First-principles data

Compound & Symmetry & Theory & Remark & Alloy formation enthalpy from the Pmn21 parent compounds Zr$_2$PtPd and Zr$_2$PtNi [meV atom⁻¹] \\
\hline
NiPdPt$_2$Zr$_4$ & No. 6 & optB86b-vdW & doubtful: it includes the strain energy of another functional's geometry & 1.085 \\